Calculated properties

| Formula | Space group | Case | Method | Remark | Result | experiment |
|---|---|---|---|---|---|---|
| orthorhombic ReHf<sub>3</sub>S<sub>8</sub> | Pmm2, no. 25 | - | DFT-PBE | doubtful: it includes the strain energy of another functional's geometry | enthalpy of formation -1.10 eV/atom | - |
| hexagonal In<sub>2</sub>CdGeO<sub>6</sub> | P-6m2, no. 187 | under 2.5 GPa pressure | r2SCAN+rVV10 | - | electronic DOS in a window of about ±0.2 eV centered on the Fermi energy 0.074 states/eV per atom | - |
| rhombohedral Nb<sub>2</sub>CN | R-3m, no. 166 | (10-10)-plane biaxial strain: +0.5% | DFT-PBEsol | - | a 3.122 Å; unit-cell edge length c 15.42 Å; theoretical density 8.072 g/cc; average nearest-neighbour interatomic distance 2.188 Å; shortest C–neighbor distance in the first coordination shell 2.162 Å; longest C bond length in the first coordination shell 2.167 Å | - |
| monoclinic SnCoAg<sub>2</sub> | Pm, no. 6 | NM calculation | DFT-PBEsol | - | atomic volume 16.2 Å³/atom | - |
| MoSe2 | - | sheet, +2.4% uniaxial strain in its plane, at right angles to a shortest lattice vector | DFT-PBEsol | - | CBM effective mass 0.51 m_e | - |
| Mn2PtNi5 | P4/mmm | - | DFT (LDA) | - | total magnetic moment per atom 1.05 μ_B/atom | - |
| Hf<sub>3</sub>Se<sub>5</sub>Te | - | free-standing 2D crystal, ε = +1.6% along the shortest lattice translation, zero transverse strain | GLLB-SC | - | calculated E<sub>gap</sub> 1.17 eV | - |
| orthorhombic AlNi<sub>2</sub>AsO<sub>6</sub> | Cmcm, no. 63 | - | PBE+U | - | total magnetic moment per atom 0.00 μ_B/atom | - |
| tetragonal SiS2 | I-42d | - | DFT (LDA) | doubtful: it includes the strain energy of another functional's geometry | enthalpy of formation -0.75 eV/atom | SiS2 (Ibam): formation enthalpy = -250.6 kJ/mol (298 K) |
| monoclinic AlInS<sub>3</sub> | Cm, no. 8 | -2% [010] uniaxial strain | PBE+D3(BJ) | - | CBM effective mass 0.40 m_e | - |
| orthorhombic W<sub>3</sub>NbSe<sub>8</sub> | Imm2, no. 44 | sheared by +1.5% between the [001] and [010] axes | PBE+D3(BJ) | - | strain energy 0.297 meV/atom; τ<sub>shear</sub> 0.310 GPa | - |
| cubic AlFe<sub>2</sub>Mo | Fm-3m, no. 225 | - | DFT-PBEsol | not the ground state | electronic DOS in a window of about ±0.2 eV centered on the Fermi energy 0.888 states/eV per atom; mean Fermi velocity ⟨v<sub>F</sub>⟩ 1.871 10⁵ m/s; electron spin polarization in an energy window around E<sub>F</sub> 81.57 %; largest local magnetic moment (spin contribution) 0.441 μ_B | - |
| trigonal Sn<sub>4</sub>C<sub>9</sub>Si<sub>3</sub> | P3m1, no. 156 | - | DFT (LDA) | - | electronic DOS in a window of about ±0.4 eV centered on the Fermi energy 0.100 states/eV per atom | - |
| wurtzite ZnS | P63mc | - | PBE0 | - | calculated E<sub>gap</sub> 3.78 eV | band gap = 3.91 eV (2H, 2 K, gap at Gamma) |
| Cr<sub>3</sub>Se<sub>4</sub> | - | free-standing 2D crystal | WC | - | electronic DOS in a window of about ±0.2 eV centered on the Fermi energy 0.474 states/eV per atom; electron spin polarization in an energy window around E<sub>F</sub> 90.50 %; largest local magnetic moment (spin contribution) 3.325 μ_B | - |
| trigonal Zn<sub>3</sub>HgS<sub>3</sub>Se | P3m1, no. 156 | +3% [1-100] uniaxial strain | optB88-vdW | - | calculated smallest valence-to-conduction band gap at the same k-point 0.926 eV | - |
| orthorhombic Sn<sub>2</sub>Ag<sub>3</sub>Co<sub>3</sub> | Pmm2, no. 25 | - | DFT-PBE | - | longest Sn bond length in the first coordination shell 3.096 Å | - |
| hcp Mg | - | +0.75% [11-20] uniaxial strain | DFT (LDA) | without LO-TO splitting | highest optical phonon frequency at Γ 267 cm-1 | unstrained Mg (hcp, P63/mmc): highest zone-centre phonon = 7.23 THz (290 K, Γ3+ mode, from force-constant fit to measured phonon data) |
| wurtzite CdSe | P6<sub>3</sub>mc, no. 186 | (0001)-plane biaxial strain: +1.2% | DFT-PBE | - | lowest ω<sub>opt</sub>(Γ) (< 0 if imaginary) 37.40 cm-1 | - |
| CuAu-ordered InGaP2 | P-4m2 | - | PET-OMAD-S (machine-learned potential) | - | atomic volume 22.7 Å³/atom | - |
| monoclinic Ni<sub>3</sub>Co<sub>2</sub>Fe | P2/m, no. 10 | (001)-plane biaxial strain: +1.5% | MACE-MPA-0 (machine-learned potential) | - | strain energy 6.337 meV/atom; mean in-plane normal stress in the tension-positive convention 5.863 GPa | - |
| orthorhombic Sn<sub>2</sub>AuNi<sub>5</sub> | Amm2, no. 38 | - | DFT-r2SCAN | doubtful: it includes the strain energy of another functional's geometry | enthalpy of formation -0.07 eV/atom | - |
| tetragonal Al<sub>4</sub>AsSb<sub>3</sub> | I-42m, no. 121 | (001)-plane biaxial strain: -2.4% | DFT-PBEsol | doubtful | static relative permittivity 12.9 | - |
| Cd3BiSb | Cmme | - | SCAN | - | electronic DOS in a window of about ±0.4 eV centered on the Fermi energy 0.377 states/eV per atom | - |